[ωB97X-D3(BJ)] gaseous VH(vinyl)3⁺, triplet, rearranged, cation of: hydridotrivinylvanadium: Hirshfeld charge on the V atom = 0.45 e, Hirshfeld spin population on the V atom = 1.92